DFT results

Compound, Case, Functional, Remark, Result
copper (Cu), "copper-vacancy-assisted migration of copper-site manganese, path: the lowest for long-range travel", RPBE, a rival form or path lies close; the same calculation in PBEsol missed its lab check, "pressure derivative of the migration barrier, dE_m/dP 1.9 Å^3; dE_m/dε for in-plane biaxial strain, (111) plane (ε > 0 in tension) -19 meV/%; lowest (signed) strain coefficient of the migration energy among orientations, under uniaxial tension along [100] -55 meV/%; maximum strain derivative of the migration barrier over orientations, uniaxial stress along [100] (tensile strain positive) 28 meV/%"
extra Ru atom in OSG (SiCOH) in which one quarter of the bridges are CH2, "energetically preferred site of each cell, arithmetic mean over cells", DD-PBE0 on r2SCAN geometries, not checked against measurements; the glass is a bond-switching model; charge or spin leaves the guest in some cells; an electronic state is unsure, charge-state transition level (3+/2+) referenced to the VBM 0.15 eV
gas-phase dissociative ionization e⁻ + SiH3(vinyl) → SiH2(vinyl) + H⁺ + 2 e⁻, -, PBE0-D3(BJ)//ωB97X-D3(BJ), not checked against measurements, thermochemical reaction threshold ΔE(0 K) 17.25 eV
the gas-phase dissociation c-C4H2F6⁺ (rearranged) → C4HF6⁺ (SMILES FC1(F)[CH]C(F)(F)C1(F)F) (rearranged) + H, "parent molecule: 1,1,2,2,3,3-hexafluorocyclobutane", ωB97M-V//ωB97X-D3(BJ), not checked against measurements, energy change on dissociation at 0 K 2.10 eV